Formula; Functional; Remark; d_min(adatom–Ta) at the lowest-energy adsorption site [Å]; Adatom height at the lowest-energy site, relative to the outermost atom of the clean surface [Å]; q_Bader at the most stable adsorption site [e]; Adatom local spin magnetic moment, magnitude, by Hirshfeld analysis at the energetically most favorable site [μ_B]
isolated Co adatom on Ta(110) under 3% biaxial tensile strain; r2SCAN+rVV10; functionals disagree on its spin; 2.46; 1.58; -0.64; 1.68